According to DFT-r2SCAN, BaYMn2S5 (P4/mmm) has an electric field gradient Vzz at Mn of 0.00 ×10²¹ V/m².
According to DFT-r2SCAN, Ba2InReO6 (Fm-3m) has a magnetic moment of 0.20 μ_B/atom.
At the r²SCAN+U+rVV10 level, Rb3TlMn2Br9 (P-3m1) shows a Rb 4p electron count per atom (filled states) of 6.0, a barycentre of the filled part of the Rb 4p band referenced to the Fermi energy of -10.35 eV, a Tl 6s electron count per atom (filled states) of 1.6, a barycentre of the filled part of the Tl 6s band referenced to the Fermi energy of -4.49 eV, a Tl 6p electron count per atom (filled states) of 1.2 and a Mn 3d electron count per atom (filled states) of 5.2.
According to DFT-r2SCAN, Sc2RuGe (P4/mmm) has a hyperbolic window width of 0.08 eV and an interband ε2 averaged over 800–2500 nm of 32.
At the DFT-HSE06 level, FrBiO2 (C2/c) shows a calculated E_gap of 3.43 eV.
According to DFT-r2SCAN, LiAg2AsO4 (I-4) has an O 2p electron count per atom (filled states) of 5.1 and a normalized first moment of the occupied O 2p projected density of states about the VBM of -3.35 eV.
At the r²SCAN+rVV10 shifted to the HSE06 gap level, USeBr (P-1) shows a calculated optical absorption onset relative to Eg of 0.08 eV, a photon energy at which the direct absorption coefficient reaches 10 μm⁻¹ of 1.93 eV, a direct-transition absorption coefficient α(589 nm) of 21 per μm and a theoretical maximum power conversion efficiency of a 0.5 μm thick solar cell from direct absorption of 25.8 %.
At the GW (G₀W₀@r²SCAN) level, ferroelectric LiTaO3 (R3c) shows a calculated smallest direct gap of 5.93 eV, a spectral weight of the quasiparticle peak at the VBM of 0.76, a quasiparticle renormalization factor Z at the CBM of 0.81, a calculated Eg (with SOC) of 5.77 eV and a calculated direct band gap with SOC of 5.80 eV. Experiment gives it a smallest direct gap of 4.9 eV (298 K) and a band gap of 4.7 eV.
According to r²SCAN+U, Mn5(SO4)(OH)8 (P-1) has a cell volume per atom of 10.0 Å³/atom.
According to r²SCAN+U shifted to the HSE06 gap, LiTlMoF6 (C2) has a 589 nm refractive index along an indicatrix axis inclined at 38° to a of 1.64, a refractive index nb at 589 nm of 1.66 and a refractive index at 589 nm at 39° to the c axis of 1.70.
At the DFT-r2SCAN level, LaPd6Au (P4/mmm) shows a wavelength of the dip in reflectivity of 570 nm and a reflectance R(λ_dip) of 45 %.
According to r²SCAN+U, MgMn2O4 (P2_1) has an average Mg Bader charge of 1.76 e, an average Mn Bader charge of 1.80 e and an average O Bader charge of -1.34 e.
According to DFT-r2SCAN, LaCoZn (C2/m) has a La 5d PDOS at EF (states/eV/La atom) of 0.86, a La 4f PDOS at EF (states/eV/La atom) of 0.097, a Co 3d PDOS at EF (states/eV/Co atom) of 0.64 and a Zn 3d PDOS at EF (states/eV/Zn atom) of 0.011.
According to r²SCAN+rVV10, Rb2PbThSe4 (P2/m) has a slope of Eg versus pressure of -98.7 meV/GPa, a calculated dE_g/d ln V of 3.57 eV, a calculated rate of change of the minimum vertical gap with the natural logarithm of volume of 2.59 eV and a bulk modulus of 36.2 GPa.
According to DFT-r2SCAN, Sr2MgCu4Ge3 (P-4m2) has an avg. Bader vol. (Sr) of 18.2 Å³, an avg. Bader vol. (Mg) of 7.2 Å³, an avg. Bader vol. (Cu) of 18.7 Å³ and an avg. Bader vol. (Ge) of 23.4 Å³.
At the DFT-r2SCAN level, Ba5Zr2N6 (P-1) shows a heat of formation of -1.18 eV atom⁻¹.
At the DFT-r2SCAN level, CrAuAl2 (P4/mmm) shows a calculated Eg (with SOC) of 0.00 eV.
At the r²SCAN+U level, CoSO4 (P3_121) shows a Weiss temperature of -6.4 K. When CoSO4 (phase not stated) is measured, the Curie-Weiss temperature is -29.9 K (fit to data above 0 C, magnetic susceptibility).
At the DFT-r2SCAN level, Au3Sb (Cmcm) shows an Au 5d electron count per atom (filled states) of 9.7, a barycentre of the filled part of the Au 5d band referenced to the Fermi energy of -4.52 eV, a Sb 5s electron count per atom (filled states) of 1.9, a barycentre of the filled part of the Sb 5s band referenced to the Fermi energy of -9.33 eV, a Sb 5p electron count per atom (filled states) of 3.4 and a barycentre of the filled part of the Sb 5p band referenced to the Fermi energy of -4.08 eV.
According to DFT-r2SCAN, ScPd2Au (Pmmn) has a reflectivity for light of wavelength 450 nm of 49 %, a reflectivity for light of wavelength 550 nm of 47 %, a reflectivity for light of wavelength 633 nm of 47 % and a reflectivity for light of wavelength 650 nm of 46 %.
At the r²SCAN+U level, Ca2FeSbO6 (I4/m) shows a first-neighbor distance r(Sb–O) of 1.97 Å, a first-neighbor distance r(Fe–O) of 1.99 Å and a first-neighbor distance r(Ca–O) of 2.44 Å.
At the r²SCAN+rVV10 shifted to the HSE06 gap level, AgScTe2 (P-42_1m) shows a refractive index at 589 nm (E ⊥ c) of 6.13 and an index of refraction for c-polarized light (589 nm) of 4.92.
According to r²SCAN+rVV10, TaW2Se4S2 (R3m) (remark: metallic, and in good metals electrons carry most of the heat) has a Pugh's ductility index (B/G) of 1.51, a longitudinal wave speed cL of 3.48 km s⁻¹, a shear wave velocity of 2.06 km s⁻¹, a vm of 2.28 km s⁻¹, a Debye temperature of 250 K and a glass limit of κ_lat of 0.57 W/mK.
According to DFT-r2SCAN, TlP2IO8 (C2/m) has an absolute value of eQV_zz/h at the iodine nucleus of 244 MHz and a highest nuclear quadrupole resonance frequency of iodine of 72.8 MHz.